DFT results

r²SCAN+rVV10 gives the etch step (*O)ZrF3 + HCl(g) → *OH + ZrClF3(g) (HCl breaking the last Zr-O back bond; once the site has reacted with 2 HF; Zr in place of the reacting Si atom; the site also has a dative bond to *OH) on α-cristobalite SiO2(101) with 4.9 single silanols per nm² (1.63 nm² cell) a vacuum-aligned HOMO level of the starting slab of -8.51 eV, an E_LUMO (slab, before reaction, vs. vacuum) of -2.16 eV, a slab HOMO energy vs. vacuum after reaction, with any gas-phase product removed of -8.14 eV and a lowest unoccupied energy level of the slab relative to vacuum after the reaction step and removal of any gaseous product of -1.57 eV.
r²SCAN+rVV10 predicts that the reaction O-H* + AlEt3 → O-AlEt2* + C2H6 (first ligand exchange) on hydroxylated monoclinic ZrO2(-111), with 4.5 bridging OH per nm² (1.33 nm² cell) has a slab HOMO energy vs. vacuum after reaction (any gas-phase product removed) of -6.05 eV, a slab LUMO energy relative to vacuum after the reaction step (any gaseous product removed) of -2.36 eV and a difference in surface-normal dipole per cell, reacted surface without any gaseous product minus the step's starting surface (positive towards the vacuum) of -0.16 e Å.